C10H16Cl2N4O8 (P-1)
functional: r²SCAN+rVV10
N 2p PDOS per atom integrated over occupied states: 3.4
band center ε_2p − E_VBM of occupied N states: -6.00 eV
Cl 3p PDOS per atom integrated over occupied states: 1.4
band center ε_3p − E_VBM of occupied Cl states: -7.57 eV

Ni6Si2Zr3 (Im-3m)
functional: r²SCAN
Zr 4d PDOS per atom integrated over occupied states: 3.1
DOS-weighted average of E − EF over occupied Zr 4d states: -2.41 eV
Ni 3d PDOS per atom integrated over occupied states: 8.8
DOS-weighted average of E − EF over occupied Ni 3d states: -2.40 eV
Si 3p PDOS per atom integrated over occupied states: 3.2
DOS-weighted average of E − EF over occupied Si 3p states: -4.08 eV

KRb2S4V (Pmmn)
functional: r²SCAN+rVV10
S 3p PDOS per atom integrated over occupied states: 4.9
band center ε_3p − E_VBM of occupied S states: -1.80 eV

Ba2SrIn2 (P-3m1)
functional: r²SCAN
Ba 5p PDOS per atom integrated over occupied states: 6.0
DOS-weighted average of E − EF over occupied Ba 5p states: -14.54 eV
In 5s PDOS per atom integrated over occupied states: 1.7
DOS-weighted average of E − EF over occupied In 5s states: -5.20 eV
In 5p PDOS per atom integrated over occupied states: 2.9
DOS-weighted average of E − EF over occupied In 5p states: -1.19 eV

Cu2SnTe3 (Cc)
functional: r²SCAN+rVV10
Cu 3d PDOS per atom integrated over occupied states: 9.8
DOS-weighted average of E − EF over occupied Cu 3d states: -2.69 eV
Sn 5s PDOS per atom integrated over occupied states: 1.5
DOS-weighted average of E − EF over occupied Sn 5s states: -8.43 eV
Sn 5p PDOS per atom integrated over occupied states: 2.2
Te 5s PDOS per atom integrated over occupied states: 1.8

O6Rh2Sr3 (R-3c)
functional: r²SCAN
Rh 4d PDOS per atom integrated over occupied states: 7.4
band center ε_4d − E_VBM of occupied Rh states: -2.57 eV
O 2p PDOS per atom integrated over occupied states: 5.1
band center ε_2p − E_VBM of occupied O states: -3.76 eV

GaLa2NiSi2 (Imm2)
functional: r²SCAN
La 5d PDOS per atom integrated over occupied states: 2.2
DOS-weighted average of E − EF over occupied La 5d states: -2.26 eV
La 4f PDOS per atom integrated over occupied states: 0.2
DOS-weighted average of E − EF over occupied La 4f states: -1.51 eV
Ni 3d PDOS per atom integrated over occupied states: 8.9
DOS-weighted average of E − EF over occupied Ni 3d states: -1.77 eV

AgCu2S4Si (I-42m)
functional: r²SCAN
Ag 4d PDOS per atom integrated over occupied states: 9.8
DOS-weighted average of E − EF over occupied Ag 4d states: -3.56 eV
Cu 3d PDOS per atom integrated over occupied states: 9.7
DOS-weighted average of E − EF over occupied Cu 3d states: -1.99 eV
Si 3p PDOS per atom integrated over occupied states: 2.2
S 3p PDOS per atom integrated over occupied states: 4.8

Ca8In2Sn (C2/m)
functional: r²SCAN
In 5s PDOS per atom integrated over occupied states: 1.6
DOS-weighted average of E − EF over occupied In 5s states: -5.54 eV
In 5p PDOS per atom integrated over occupied states: 4.0
DOS-weighted average of E − EF over occupied In 5p states: -1.38 eV
Sn 5s PDOS per atom integrated over occupied states: 1.7
DOS-weighted average of E − EF over occupied Sn 5s states: -7.46 eV

AgLa2Ni4Sn3 (P-4m2)
functional: r²SCAN
La 5d PDOS per atom integrated over occupied states: 2.2
DOS-weighted average of E − EF over occupied La 5d states: -2.32 eV
La 4f PDOS per atom integrated over occupied states: 0.2
DOS-weighted average of E − EF over occupied La 4f states: -1.59 eV
Ni 3d PDOS per atom integrated over occupied states: 8.9
DOS-weighted average of E − EF over occupied Ni 3d states: -1.56 eV

Cu4Mg3Zr (R-3m)
functional: r²SCAN
Zr 4d PDOS per atom integrated over occupied states: 3.6
DOS-weighted average of E − EF over occupied Zr 4d states: -2.16 eV
Cu 3d PDOS per atom integrated over occupied states: 9.8
DOS-weighted average of E − EF over occupied Cu 3d states: -3.30 eV

Cs2CaAg2(SCN)6·2H2O (P21/c)
functional: r²SCAN+rVV10
O 2p PDOS per atom integrated over occupied states: 5.1
band center ε_2p − E_VBM of occupied O states: -4.98 eV
N 2p PDOS per atom integrated over occupied states: 3.7
band center ε_2p − E_VBM of occupied N states: -3.67 eV
H 1s PDOS per atom integrated over occupied states: 0.4
band center ε_1s − E_VBM of occupied H states: -8.11 eV